crystal, case, method, remark, result
monoclinic hafnia, "N–H complex (N_i–H_i), spin magnetic moments of 0 and 1 μB in charge states 0 and -1, respectively", HSE06 + one-dimensional multiphonon theory, "one charge is never the lowest (negative U); from an extrapolated curve; other routes probably dominate; such values missed their lab check badly, and real capture can be far faster", "direct MPE electron capture cross section at 300 K (initial charge 0) 4.1e-22 cm²; direct MPE electron capture cross section at 150 K (initial charge 0) 2.3e-23 cm²; direct MPE electron capture cross section at 450 K (initial charge 0) 2.9e-21 cm²; electron capture coefficient C_n at 300 K by direct multiphonon capture, initial charge state 0 3.8e-15 cm³/s; E_σ for electron capture near 300 K, initial charge state q = 0 0.13 eV"
substitutional W at a lattice site 0.7 Å below the stepped Mo(321) surface, -, RPBE on rescaled rev-vdW-DF2 geometries, the same calculation in rev-vdW-DF2 missed its lab check on pure metals, "E_sub (W replacing Mo, solid W and Mo as references) 0.17 eV; segregation energy relative to the equivalent site 4.0 Å below the surface (negative if this site is favored) 0.16 eV"